Q: What does LDA give for Sn4TeSe3 (Pm-3m)?
A: The formation energy is -0.41 eV atom⁻¹.